formula  symmetry  case  measured  theory  remark  electron affinity (EA) [eV]
SnPbSSe (11-20)  R3m  8.4 Å thick film  -  hybrid DFT (HSE06)  -  3.31
MoAsBr  R3m  atomically thin sheet, layer count 1  -  r²SCAN+rVV10  doubtful  5.29
SnSb2Te4  R-3m  atomically thin sheet, layer count 1  -  rev-vdW-DF2  -  4.45
InGa2AlSb4  R3m  (11-20) surface, 8.8 Å film  -  DFT-PBEsol  -  4.00
rutile SnO2 (001)  -  8.0 Å thick film  SnO2 (rutile, P42/mnm): electron affinity = 4.5 eV (approximate, from conduction band minimum versus vacuum)  DFT (r2SCAN)  -  5.65
gamma-TaNO (100)  -  12.4 Å thick film  -  rSCAN  -  4.61
ZrSSe  -  atomically thin sheet  -  hybrid DFT (HSE06)  -  4.94
GeBi2Te4  R-3m  sheet, 1 layer  -  rev-vdW-DF2  -  4.38
Sn2GeSeTe2  P3m1  (11-20) surface, 8.7 Å film  -  hybrid DFT (HSE06)  -  3.91
P2Se3  P21/c  sheet, 2 layers  -  hybrid DFT (HSE06)  -  3.41
TlI  Cmcm  atomically thin sheet, N = 2 layers  TlI (Cmcm): electron affinity = 3 eV  rev-vdW-DF2  -  2.99
Sn3HfS6Se2  -  atomically thin sheet  -  SCAN  -  5.79
Si (111)  -  H-passivated thin film, t = 18.8 Å  -  DFT (LDA)  -  3.86
ordered Hf0.5Zr0.5S2  -  atomically thin sheet  -  DFT-PBE  -  5.25
InSb3SeS2Te3  -  atomically thin sheet  -  DFT-PBE  doubtful  4.86
tetragonal GeS2 (110)  I-42d  5.9 Å thick film  -  DFT-PBEsol  -  4.64
ScAlO3  R3c  (11-20) surface, 7.6 Å film  -  DFT (LDA)  -  3.33
α-cristobalite-like CO2 (100)  -  8.1 Å thick film  -  DFT (LDA)  -  3.95
beta-SnF2 (001)  P2_12_12_1  8.2 Å thick film  -  HSEsol  -  1.90
AlBN2 (11-20)  P3m1  7.1 Å thick film  -  DFT-PBEsol  -  2.91
ZnMgSSe (11-20)  P3m1  8.1 Å thick film  -  HSE06@PBE  -  3.32
ordered Cd0.5Zn0.5Se (11-20)  P3m1  6.2 Å thick film  -  HSE06@PBE  -  3.69
Sb2STe2 (010)  C2/m  4.1 Å thick film  -  DFT-PBE  doubtful: the cells may differ in a second way, such as a distortion that only some of them made, so their differences needn't come from the stated change  3.66
rhombohedral MoS2  -  atomically thin sheet, layer count 1  MoS2 (P63/mmc): electron affinity = 4 eV  HSE06@PBE  doubtful: the step to a band edge, which was taken from another method's bands, may not hold here  3.67
C  -  Ge substituting for C in a sheet, 1 in 32  -  RPBE  -  3.95
orthorhombic PbO  -  atomically thin sheet, N = 2 layers  -  r²SCAN+rVV10  -  2.23
β-Si3N4 (0001)  -  7.3 Å thick film  Si3N4 (amorphous): electron affinity = 2.1 eV  PBE+D3  -  3.89
AlGaO3 (11-20)  R3c  7.3 Å thick film  -  DFT-PBE  -  4.86
GaBN2 (11-20)  R3m  8.6 Å thick film  -  HSE06@PBE  -  2.74
ordered Ga0.5Al0.5N (010)  Cm  6.3 Å thick film  -  DFT-PBE  -  3.64
Cd3SSe2 (010)  Imm2  19.1 Å thick film  -  WC  -  4.75
Sb2SeTe2  R3m  atomically thin sheet, N = 3 layers  -  r²SCAN+D4  doubtful  5.18